We ran r²SCAN-D4//rev-vdW-DF2 on gaseous In2(dmae)2(Me)4 in the saturated vapor over solid In2(dmae)2(Me)4 (molecular crystal, space group Pna21) (remark: the same calculation in rev-vdW-DF2 missed its lab check on differences between like compounds; melting and decomposition are ignored; this method overstates metal-organics' vapor pressures, on average over tenfold) and found that its mole fraction in the saturated vapor at a total pressure of 1 Torr is 1. We ran r²SCAN-D4//rev-vdW-DF2 on gaseous Zr2(C6H15NSi)2(NMe2)4 in the saturated vapor over solid Zr2(C6H15NSi)2(NMe2)4 (C6H15NSi has SMILES CC[Si]([N-2])(CC)CC) (molecular crystal, P21/c symmetry, primitive-cell Z = 2, hypothetical structure with the Ti analogue as template) (remark: the same calculation in rev-vdW-DF2 missed its lab check on differences between like compounds; melting and decomposition are ignored; this method overstates metal-organics' vapor pressures, on average over tenfold) and found that its mole fraction in the saturated vapor at a total pressure of 1 Torr is 1. We ran r²SCAN+rVV10//rev-vdW-DF2 on gaseous ErC14H19O in the saturated vapor over solid Er2(OtBu)2(C5H5)4 (molecular crystal, space group P21/c, 2 formula units per primitive cell) (remark: the same calculation in rev-vdW-DF2 missed its lab check on differences between like compounds; melting and decomposition are ignored; a very soft mode may overstate the entropy and pressure) and found that its mole fraction in the saturated vapor at a total pressure of 1 Torr is 0.96. We ran r²SCAN-D4//rev-vdW-DF2 on gaseous GaC8ClH19N in the saturated vapor over solid Ga2(NEt2)2(tBu)2Cl2 (molecular solid, space group: P-1, formula units per primitive cell: 1) (remark: the same calculation in rev-vdW-DF2 missed its lab check on differences between like compounds; melting and decomposition are ignored; this method overstates metal-organics' vapor pressures, on average over tenfold; a very soft mode may overstate the entropy and pressure) and found that its mole fraction in the saturated vapor at a total pressure of 1 Torr is 9.7e-05. When gaseous Al3(C6H18PSi2)3H6 in the saturated vapor over solid Al3(C6H18PSi2)3H6 (C6H18PSi2 has SMILES C[Si](C)(C)[P-][Si](C)(C)C) (molecular crystal, space group P63) is calculated with r²SCAN+rVV10//rev-vdW-DF2 (remark: the same calculation in rev-vdW-DF2 missed its lab check on differences between like compounds; melting and decomposition are ignored), the mole fraction in the saturated vapor at a total pressure of 1 Torr is 1.